Simulation summary

formula & system & functional & remark & bond length O-Zn [Å] & bond length O-Sn (to the adsorbate) [Å] & hydrogen-bond length from H to its acceptor (accepted from O) [Å] \\
\hline
hydroxylated w-ZnO(0001) with a bridging OH coverage of 5.6 nm⁻² & surface O atom (bonded to Zn, and to Sn of the adsorbate; accepting an H bond from O; 0.5 Å above the adsorbate-free surface's top heavy atom) beside the adsorbed product of the step O-Sn(NMe2)3* + H2O → O-Sn(NMe2)2(OH)* + HNMe2 (earlier: Sn(NMe2)4 binds at O-H and loses NMe2 as HNMe2), surface concentration Γ = 0.92 nm⁻² & r²SCAN+rVV10 & the slab has an unscreened polarization field; the product may have lower forms & 1.91 & 1.94 & 1.94 \\